{"formula": "SrCo2Sb2", "sg": "I4/mmm", "xc": "r²SCAN", "magnetisation [T]": 0.21, "spin polarisation at Fermi level [%]": -4}